Calculated properties

compound  symmetry  theory  result
C11H14ClNO3S  P-1  r2SCAN+rVV10  magnitude of e²qQ/h at the S site 9.14 MHz; S NQR frequency ν$_{NQR}$ (highest line) 4.59 MHz; V$_{zz}$ at the Cl nucleus 34.8 ×10²¹ V/m²; asymmetry parameter η of the Cl EFG tensor 0.17; magnitude of e²qQ/h at the Cl site 68.8 MHz; Cl NQR frequency ν$_{NQR}$ (highest line) 34.6 MHz
ScTaO$_{4}$  Pnc2  r²SCAN  magnitude of e²qQ/h at the Ta site 1962 MHz; Ta NQR frequency ν$_{NQR}$ (highest line) 396 MHz
KSr2Nb3O9  P-3m1  r²SCAN  magnitude of e²qQ/h at the Sr site 5.12 MHz; Sr NQR frequency ν$_{NQR}$ (highest line) 0.854 MHz
CsGeH  P21/m  r2SCAN+rVV10  magnitude of e²qQ/h at the Ge site 36.9 MHz; Ge NQR frequency ν$_{NQR}$ (highest line) 6.12 MHz; V$_{zz}$ at the H nucleus 1.03 ×10²¹ V/m²; asymmetry parameter η of the H EFG tensor 0.01; magnitude of e²qQ/h at the H site 0.071 MHz; H NQR frequency ν$_{NQR}$ (highest line) 0.053 MHz
La$_{2}$Pt$_{4}$GeSb$_{3}$  P$\bar{4}$m2  r²SCAN  magnitude of e²qQ/h at the Ge site 35.4 MHz; Ge NQR frequency ν$_{NQR}$ (highest line) 5.90 MHz
Hf$_{3}$V$_{2}$Ga$_{3}$  P6$_{3}$/mcm  r²SCAN  magnitude of e²qQ/h at the V site 4.46 MHz; V NQR frequency ν$_{NQR}$ (highest line) 0.956 MHz; V$_{zz}$ at the Ga nucleus 6.00 ×10²¹ V/m²; asymmetry parameter η of the Ga EFG tensor 0.17; magnitude of e²qQ/h at the Ga site 24.8 MHz; Ga NQR frequency ν$_{NQR}$ (highest line) 12.5 MHz
Sc$_{2}$Pt$_{2}$Zn  Immm  r²SCAN  magnitude of e²qQ/h at the Zn site 32.9 MHz; Zn NQR frequency ν$_{NQR}$ (highest line) 9.30 MHz
Na2GeSiS4  Pmn21  r²SCAN  magnitude of e²qQ/h at the Ge site 68.7 MHz; Ge NQR frequency ν$_{NQR}$ (highest line) 10.7 MHz; V$_{zz}$ at the Si nucleus 2.03 ×10²¹ V/m²; asymmetry parameter η of the Si EFG tensor 0.71
Cs$_{4}$ZnSb$_{2}$  R$\bar{3}$m  r2SCAN+rVV10  magnitude of e²qQ/h at the Sb site 136 MHz; Sb NQR frequency ν$_{NQR}$ (highest line) 40.7 MHz
FrTlI$_{2}$  R$\bar{3}$m  r2SCAN+rVV10  magnitude of e²qQ/h at the I site 5.62 MHz; I NQR frequency ν$_{NQR}$ (highest line) 1.69 MHz
SrCl$_{2}$F$_{8}$  I422  r²SCAN  magnitude of e²qQ/h at the Cl site 155 MHz; Cl NQR frequency ν$_{NQR}$ (highest line) 77.3 MHz; V$_{zz}$ at the F nucleus 23.4 ×10²¹ V/m²; asymmetry parameter η of the F EFG tensor 0.06
Hf$_{2}$NbSn  P4/mmm  r²SCAN  magnitude of e²qQ/h at the Nb site 38.1 MHz; Nb NQR frequency ν$_{NQR}$ (highest line) 6.35 MHz; V$_{zz}$ at the Sn nucleus 0.14 ×10²¹ V/m²; asymmetry parameter η of the Sn EFG tensor 0.00